First-principles data

Crystal  Symmetry  System  Method  Volume [Å³ per atom]
F2Rb  #139  uniaxial strain ε = +3% along [100]  AM05  20.1
AlAsIn3P3  #25  -  r2SCAN0+SOC  24.5
V3W2  R-3m  -  LDA  13.6
Cd2Pb2S3Se  #25  -  PBEsol  30.3
CuPd2V  #123  -  HSE06  13.6
Al2Ge2SSe3  #42  -  PET-MAD-S 1.6 (machine-learned potential)  23.1
Cd2HgSe4Zn  #8  -  PBEsol  26.8
CdMg2S4Zn  #8  -  r²SCAN  22.5
Y2Zn2Al4SiGe  Amm2  -  HSE06  18.4
B4HfZr  #191  -  r²SCAN  10.1
BaCdPt4  #216  -  LDA  18.6
Hf3O8Sr2  #12  -  PBEsol  14.9
NiO2Pd  #166  +1% equibiaxial strain in (0001)  WC  10.6
Au2La2OS5  #1  -  optB88-vdW  22.9
S6TiZr2  #12  -  rVV10  22.0
AsGePZn  #160  P = 1 GPa  optB86b-vdW  21.4